Simulation summary

crystal	symmetry	system	theory	remark	result
AgScCr2O8·2H2O	#2	electrons in the conduction band	r2SCAN+SOC	-	S (900 K, doping 1e+18 cm⁻³) -829 uV/K; S (900 K, doping 1e+19 cm⁻³) -633 uV/K; S (900 K, doping 1e+20 cm⁻³) -434 uV/K; S (900 K, doping 1e+21 cm⁻³) -236 uV/K
chalcopyrite AlGaN2	-	electrons in the conduction band	r2SCAN+SOC	-	S (300 K, doping 1e+18 cm⁻³) -321 uV/K; S (300 K, doping 1e+19 cm⁻³) -142 uV/K; S (300 K, doping 1e+20 cm⁻³) -38 uV/K
FeH6MgRb2	#164	at 300 K	DFT-r2SCAN	-	median speed of heat-carrying phonons along the highest-κ direction 7.1 km/s; median phonon lifetime (heat-carrying modes, κ_max direction) 3.2 ps
CuP3Si2	#9	at 600 K	DFT-r2SCAN	-	phonon thermal conductivity along the a axis 11 W/m·K; lattice thermal conductivity along [010] 10 W/m·K; lattice part of the thermal conductivity along c 11 W/m·K
AgAlSnTe4	#82	-	r2SCAN+rVV10	-	ω_max 328 cm^-1; highest zone-center longitudinal optical phonon frequency 324 cm^-1; DOS-weighted average phonon frequency ω_av 127 cm^-1; θ_D (from mean phonon frequency) 243 K; largest gap in the vibrational density of states (VDOS) 60 cm^-1; zero-point energy 23.6 meV per atom
FeCrF6	R-3	at 300 K	r2SCAN+U	-	phonon thermal conductivity along the a axis 8.7 W/m·K; lattice thermal conductivity along [010] 8.7 W/m·K; lattice part of the thermal conductivity along c 13 W/m·K
Mg2O6SnZr	#146	-	DFT-r2SCAN	-	ordinary index of refraction n_o (E ⊥ c) 1.967; refractive index for light polarized along the c axis 1.945
La2O7TaY	#63	-	DFT-HSE06	-	high-frequency dielectric constant 4.12; refraction index 2.03; birefringence Δn 0.028; optical reflectivity at photon energies below E_g 0.115; high-frequency polarizability α_∞ 19.6 Å³ per formula unit
AsLi2Ni3O8	#148	at 300 K	r2SCAN+U	-	cutoff frequency for 50% of the phonon heat transport in 100 nm grains 114 cm^-1; cutoff frequency for 90% of the phonon heat transport in 100 nm grains 254 cm^-1
carlfriesite (CaO8Te3)	-	hole carriers	HSE06+SOC	-	maximum PF/τ at 300 K 27 ×10¹⁰ W/(m K² s); maximum PF/τ at 600 K 40 ×10¹⁰ W/(m K² s); maximum PF/τ at 900 K 47 ×10¹⁰ W/(m K² s)
RbBrO4	Pnma	-	DFT-r2SCAN	without LO-TO splitting	highest phonon wavenumber at q = 0 (without LO–TO splitting) 926 cm^-1
RbGaH2AsO4F3	C2/c	holes	r2SCAN+SOC	The holes are so heavy that they may hop rather than move in bands, which the calculation assumes	maximum PF/τ at 300 K 6.2 ×10¹⁰ W/(m K² s); maximum PF/τ at 600 K 6.1 ×10¹⁰ W/(m K² s); maximum PF/τ at 900 K 5.7 ×10¹⁰ W/(m K² s)